According to LDA, Au5Sn in R32 has a density of states N(E) averaged over approximately EF ± 0.4 eV of 0.278 states/eV per atom. At the rVV10 level, a fluorine-for-sulfur substitution (site 2 of 3) in Hf3Ta2S3Se7 in P3m1 (substituted fraction x = 1/9) shows a density of states N(E) averaged over approximately EF ± 0.4 eV of 0.395 states/eV per atom. At the PBEsol level, Cu substituting for Au (next to 6 Al) in Sr2Au5Al5 in Pmmm (1 in 10) shows a density of states N(E) averaged over approximately EF ± 0.4 eV of 0.374 states/eV per atom. According to HSE06+D3(BJ), Sc substituting for Ti in ZrTiTe4 in P2/m (1 in 4) has a density of states N(E) averaged over approximately EF ± 0.4 eV of 0.158 states/eV per atom.